| formula | system | functional | remark | electron work function [eV] |
|---|---|---|---|---|
| yttrium monohydride (YH) | free-standing 2D crystal | WC | doubtful | 3.69 |
| iron(II) sulfide (FeS) | free-standing 2D crystal | optB88-vdW | - | 4.90 |
| CdFeBr4 | sheet | DFT-PBE | - | 5.26 |
| ordered MnSe₀.₇₅Te₀.₂₅ | free-standing 2D crystal, ε = +1.5% along the shortest lattice translation, zero transverse strain | DFT-PBEsol | doubtful | 4.21 |